| Crystal | Symmetry | Case | Functional | Remark | Result |
|---|---|---|---|---|---|
| β-MoGe2 | I4/mmm | Sr substituting for Mo, 1 in 9 | BEEF-vdW | - | substitution energy 2.7 eV |
| CuFHO | P2_1/c | point defect Zn_{Cu}, 1-in-8 replacement | r2SCAN+D4 | - | substitution energy -2.0 eV |
| ScAlTiO5 | Cmc21 | S substituting for O (site 4 of 5), 1 in 30 | DD-RSH-CAM | - | theoretical widest gap near the Fermi level 5.359 eV; theoretical gap between filled and empty levels 5.359 eV |
| ordered Zr0.5Ti0.5Se2 | P2/m | point defect As_{Se} (next to 1 Ti and 2 Zr), 1-in-16 replacement | HSE06+D3(BJ) | doubtful: it includes the strain energy of another functional's geometry | substitution energy 2.1 eV |
| Ba3Ge4In2 | C2/m | - | r2SCAN meta-GGA | - | volume 29 Å³ per atom |
| ordered SrZr0.5Ti0.5O3 | C2/m | point defect V_{Zr}^{0}, simulation box of 40 atoms | r2SCAN+D3(BJ)-ATM | doubtful: the moment doesn't fit the electron count, so bands are partly filled on this k-mesh | net spin moment of the cell 3.845 μB; largest spin moment on one atom 0.729 μB |
| Al3Mn (100) | P4_2/mnm | 15.5-Å-thick slab | GGA-PBEsol | - | density of states within about 0.2 eV of the Fermi level 0.462 states/eV per atom; spin polarisation near the Fermi level 27.89 %; largest spin moment on one atom 2.476 μB |
| GeN3Ti4 | P6_3/mmc | - | HSE06 hybrid DFT | - | elastic constant C33 400.0 GPa; elastic constant C44 163.5 GPa; Poisson's ratio (Hill average) 0.244 |